We ran PBE0-D3(BJ) on r²SCAN+rVV10 geometries on the reaction Si-O + H2S → Si-SH + H-O of one molecule with one Si-O bond in amorphous Si28B6P4O75 (BPSG, 3 B : 2 P : 14 Si) (minimum from a search over such bonds) (remark: the same calculation in r2SCAN+rVV10 missed its lab check on reaction energies; the glass is a bond-switching model) and found that its reaction energy (from the free gas and the empty glass, negative if favourable) is 0.02 eV.
We ran ωB97X-D3(BJ) on the product complex of the gas-phase ligand exchange Hf(N(CH3)2)4 + SiH(CH3)3 → HfH(N(CH3)2)3 + Si(CH3)3(N(CH3)2) (singlet) and found that its entropy at 298 K and 1 bar relative to the separated reactants is -207.8 J/(mol K) and its total Hirshfeld charge on the first reactant's atoms is 0.02 e.
When Ge–O bond scission in Ge(OGeH3)(OH)2-OGeH3, a molecular model of GeO2, via acidic hydrolysis with H3O⁺ in water (1 M etchant, 3 more waters treated explicitly, associative channel) is calculated with LC-ωPBE-D3(BJ)/SMD//B3LYP-D4 (remark: this method missed its lab check; in ωB97M-V/SMD it lies below a neighboring minimum, so is no barrier from that side; probably too high, as the hydronium must stay beside the bond), the Gibbs energy of the second transition state relative to the separated reactants (H transfer, 25 °C) is 47.2 kJ/mol.
When aqueous-phase Si–Cl bond breaking induced by the OH⁻ ion in Si(SiH3)3–Cl (model cluster for halogen-etched silicon) (1 M etchant, 4 more waters treated explicitly, associative channel) is calculated with LC-ωPBE-D3(BJ)/SMD//B3LYP-D4 (remark: this method missed its lab check; rough, as its top isn't a saddle), the Gibbs energy barrier at 25 °C (largest rise from the reactants or any minimum reached first) is 33.3 kJ/mol and the log10 of the Eyring rate per bond in s⁻¹ (25 °C, 1 mol/L of etchant) is 7.0.